Calculated properties

compound & space group & case & functional & remark & result \\
\hline
cubic molybdenum (Mo) & Im$\bar{3}$m & free-standing (111) slab, 1.82 nm thick,, number of atomic layers N = 20 & RPBE on rescaled r2SCAN geometries & - & N(E$_F$) 0.567 states/(eV atom) \\
Rh$_{35}$Al$_{65}$ in amorphous form & - & melt-quench model & GGA-PBEsol & a learned potential made the glass & DOS at the Fermi level 0.31 states/(eV atom) \\